{"formula": "α-Al₂O₃(0001) slab with a fluorinated surface holding 10.2 F per nm²", "case": "ligand transfer F* + GeCl4 → Cl* + GeFCl3, which hands Cl to a top Al atom (originally bonded to 2 O and 2 F), 1.37 nm² cell", "xc": "ωB97M-V//r2SCAN+rVV10", "remark": "not checked against measurements; the starting site has a lower form", "binding energy of the reactant on the surface before reaction (negative if bound) [eV]": -0.47, "ΔEr from isolated reactants to desorbed products [eV]": 0.27, "ΔE_rxn (separated reactants → adsorbed products, before desorption) [eV]": -0.47, "ΔE_des of the gaseous product [eV]": 0.74}
{"formula": "(100) silicon with a 2×1 dimer reconstruction and every dimer atom singly Cl-terminated", "case": "etch step (*Si)2(*SiCl)SnCl + Cl2(g) → (*Si)2SnCl2 + *SiCl2 (Cl2 breaking the Sn-Si dimer bond; Sn in place of the reacting Si atom), 1.18 nm² cell", "xc": "r2SCAN+rVV10", "remark": "not checked against measurements", "initial-state adsorption energy Ead (negative for binding) [eV]": -0.25, "reaction energy from separated reactants to product at the most favorable site found [eV]": -2.03}
{"formula": "α-cristobalite SiO₂(101) with a single-silanol density of 4.9 nm⁻²", "case": "reaction Ge-O-H* + ZnEt2 → Ge-O-ZnEt* + C2H6 (next cycle's ligand exchange; following O-H* + GeCl4 → O-GeCl3* + HCl and then O-GeCl3* + H2O → O-GeCl2(OH)* + HCl and then O-GeCl2(OH)* + H2O → O-GeCl(OH)2* + HCl and then O-GeCl(OH)2* + H2O → O-Ge(OH)3* + HCl; the grafted Ge is bonded to one O of the surface), 1.63 nm² cell", "xc": "HSE06-D3(BJ)//r2SCAN+rVV10", "remark": "not checked against measurements", "reactant Ead (negative for exothermic adsorption) [eV]": -0.79, "overall reaction energy at the most favourable site found (isolated reactants → isolated products) [eV]": -1.52}
{"formula": "(100) germanium with a 2×1 dimer reconstruction and every dimer atom singly H-terminated", "case": "etch step (*Ge)2(*GeH)GeCl + H2O(g) → (*Ge)2GeCl(OH) + *GeH2 (H2O breaking the Ge-Ge dimer bond), 1.28 nm² cell", "xc": "r2SCAN+rVV10", "remark": "not checked against measurements", "initial-state adsorption energy Ead (negative for binding) [eV]": -0.32, "reaction energy from separated reactants to product [eV]": -0.08}
{"formula": "hydroxylated monoclinic HfO2(-111), with 2.3 terminal OH, 2.3 bridging OH and 2.3 H2O per nm²", "case": "reaction O-H* + AlMe2(OiPr) → O-AlMe(OiPr)* + CH4 (first ligand exchange), 1.31 nm² cell", "xc": "rev-vdW-DF2//r2SCAN+rVV10", "remark": "not checked against measurements; other bonds change too", "pre-reaction adsorption energy, negative when bound [eV]": -2.06}
{"formula": "amorphous Si₂N₂O surface bearing 1.7 NH₂ groups, 3.4 OH groups and 3.4 NH groups per square nanometer", "case": "etch step (*N)(*O)2Si(OH) + H2O(g) → (*O)2Si(OH)2 + *NH (H2O breaking the Si-N back bond, with a neighbouring group of the surface as the proton's relay), at the Si that starts bonded to O at 1.62, O at 1.63, O at 1.63 and N at 1.71 Å, whose 1.71 Å bond breaks, 1.18 nm² cell", "xc": "r2SCAN+rVV10", "remark": "not checked against measurements; one patch of a glass that a learned potential made; one site of one small amorphous model; the surface is metastable, as it has a lower form", "initial-state adsorption energy Ead (negative for binding) [eV]": -1.01}
{"formula": "a-Si₃N₄ with 4.3 NH₂/nm² and 4.3 NH/nm²", "case": "etch step (*N)2(*NH)Si(OH) + H2O(g) → (*N)2Si(OH)2···*NH2 (H2O adding across the Si-N back bond (to *NH), with a neighbouring group of the surface as the proton's relay), at the Si that starts bonded to O at 1.64, N at 1.71, N at 1.79 and N at 1.86 Å, 1.16 nm² cell", "xc": "r2SCAN+rVV10", "remark": "not checked against measurements; one patch of a glass that a learned potential made; one site of one small amorphous model; the surface is metastable, as it has a lower form", "initial-state adsorption energy Ead (negative for binding) [eV]": -0.76}
{"formula": "δ-ZnCl₂ (100) slab", "case": "ligand transfer Cl* + Zn(C2H5)2 → C2H5* + ZnCl(C2H5), which hands C2H5 to a top Zn atom (originally bonded to 4 Cl), 1.82 nm² cell", "xc": "r2SCAN+rVV10", "remark": "not checked against measurements", "binding energy of the reactant on the surface before reaction (negative if bound) [eV]": -0.54, "ΔEr from isolated reactants to desorbed products [eV]": 0.52, "ΔE_rxn (separated reactants → adsorbed products, before desorption) [eV]": 0.09, "ΔE_des of the gaseous product [eV]": 0.44, "reaction energy from the separated reactants to the separated products, in the surface's lowest form found [eV]": 0.33}
{"formula": "clean AlSb(110)", "case": "reaction AsH3(g) → AsH2* + H* (dissociative adsorption; AsH2 goes to the Al atom and H to the Sb atom) at two bonded surface atoms (bare Al and bare Sb), 1.61 nm² cell", "xc": "rev-vdW-DF2//r2SCAN+rVV10", "remark": "not checked against measurements", "pre-reaction adsorption energy, negative when bound [eV]": -0.64, "reaction energy relative to the separated reactants [eV]": -0.30, "reaction energy at the most stable site found, from separated reactants to product [eV]": -0.71}
{"formula": "pristine monoclinic WO₃(001)", "case": "etch step F2(g) → F (on 1 O) + F (on 1 W) (F2 breaking its F-F bond), 1.08 nm² cell", "xc": "RPBE//r2SCAN+rVV10", "remark": "not checked against measurements", "binding energy of the reactant on the surface before reaction (negative if bound) [eV]": 0.19, "reaction energy from the separated reactants to the product [eV]": -0.46}
{"formula": "H/InN(000-1)", "case": "reaction GaCl3(g) + H* → GaCl2* + HCl(g) (exchange with a surface group; the molecule's Cl atom bonds to the surface group's H atom, and the rest of the molecule stays on the surface) at a surface N atom, H on three top atoms in four, 1.30 nm² cell", "xc": "rev-vdW-DF2//r2SCAN+rVV10", "remark": "not checked against measurements", "pre-reaction adsorption energy, negative when bound [eV]": -3.12, "reaction energy after desorption of the gaseous product, relative to the separated reactants [eV]": -0.17, "ΔE_rxn from the separated reactants to the adsorbed products, prior to desorption [eV]": -0.53, "energy of desorption of the gaseous product [eV]": 0.36}
{"formula": "TiN(100) clean surface", "case": "reaction AlMe2(OiPr) → AlMe(OiPr)* + Me* (dissociative adsorption), 1.16 nm² cell", "xc": "r2SCAN+rVV10", "remark": "not checked against measurements", "pre-reaction adsorption energy, negative when bound [eV]": -2.89}